Calculations on the reaction CHCHCCH* → C2H2* + CHC* on Ir(100) with optB88-vdW//rev-vdW-DF2 (remark: the same calculation in rev-vdW-DF2 missed its lab check) yield an activation energy from the adsorbed reactant of 1.21 eV.